Calculated properties

AlN, germanium–vacancy defect pair (Ge_Al–Vac_N), charge -1, spin 1/2, about Cs symmetry, nucleus: N with 4 Al at 1.89 to 1.98 Å, 1.98 Å from the atom with the most spin, mean of 2 alike; DFT-HSE06 (remark: this charge is never the stable one); net p spin on the atom (in its PAW sphere) 0.016 electrons
h-BN, boron–nitrogen defect pair (B_N–N_B), at the measured lattice, charge +1, spin 1/2, about Cs symmetry, nucleus: N with 1 N at 1.34 Å and 2 B at 1.38 to 1.55 Å, part of the defect, 1.34 Å from the atom with the most spin; DFT-HSE06; net p spin on the atom (in its PAW sphere) 0.213 electrons
m-HfO₂, palladium substituting for hafnium (Pd_Hf), charge +2, spin 1, about C1 symmetry, nucleus: O with 1 Pd at 2.10 Å and 3 Hf at 2.20 to 2.46 Å, 3.14 Å from the atom with the most spin; DFT-HSE06; net p spin on the atom (in its PAW sphere) 0.050 electrons
θ-Al₂O₃, magnesium–hydrogen defect pair (Mg_Al–Hᵢ), charge +1, spin 1/2, on the Al site with 6 O at a mean 1.93 Å, about C1 symmetry, nucleus: O with 2 Al at 1.83 to 1.98 Å and 1 Mg at 2.11 Å, with the most spin; DFT-HSE06 (remark: HSE06, which gave the structure, may spread the hole too far); net p spin on the atom (in its PAW sphere) 0.645 electrons
monoclinic ZrO2 (space group P21/c), F on O's site next to Ge on Zr's site, charge 0, spin 1/2, on the O site with 3 Zr at a mean 2.09 Å, about C1 symmetry, nucleus: O with 1 Ge at 1.83 Å and 2 Zr at 2.07 to 2.17 Å, 1.83 Å from the atom with the most spin; DFT-HSE06 (remark: this charge is never the stable one); net p spin on the atom (in its PAW sphere) 0.055 electrons
beta-Ga₂O₃ (space group C2/m, no. 12), cadmium substituting for gallium (Cd_Ga), charge 0, spin 1/2, on the Ga site with 6 O at a mean 2.00 Å, about C1 symmetry, nucleus: O with 2 Ga at 1.88 to 2.02 Å and 1 Cd at 2.17 Å, with the most spin; DFT-HSE06; net p spin on the atom (in its PAW sphere) 0.441 electrons
HfSiO4 (space group I41/amd), F on O's site next to Si on Hf's site, charge 0, spin 1/2, about C1 symmetry, nucleus: O with 1 Si at 1.61 Å and 1 Hf at 2.04 Å, 2.49 Å from the atom with the most spin; DFT-HSE06; net p spin on the atom (in its PAW sphere) 0.026 electrons
C-type Y₂O₃, aluminum–nitrogen defect pair (Al_Y–N_O), charge 0, spin 1/2, on the Y site with 6 O at a mean 2.28 Å, about C1 symmetry, nucleus: N with 1 Al at 1.95 Å and 3 Y at 2.46 to 2.56 Å, part of the defect and with the most spin; DFT-HSE06; net p spin on the atom (in its PAW sphere) 0.528 electrons